Computed values

compound, space group, case, functional, result
Li2PbNiO4, P2/c, temperature: 300, "Boltzmann equation in PET-OMat, on a structure that the potential relaxed and DFT didn't", "mean width of the phonons, as a share of their frequency, at 300 K by the Boltzmann equation in a learned potential 9.51 %"
tetragonal CuPdO2, "I4_122, No. 98", temperature: 300, "Boltzmann equation in PET-OMat, on a structure that the potential relaxed and DFT didn't", "mean width of the phonons, as a share of their frequency, at 300 K by the Boltzmann equation in a learned potential 0.91 %; share of the lattice thermal conductivity that is tunnelling between modes at 300 K by the Boltzmann equation in a learned potential 1.02 %; share of the heat-carrying phonons' scattering that is by four-phonon collisions at 300 K by the Boltzmann equation in a learned potential 11.1 %; free path beyond which half of the heat is carried at 300 K by the Boltzmann equation in a learned potential 105.3 nm"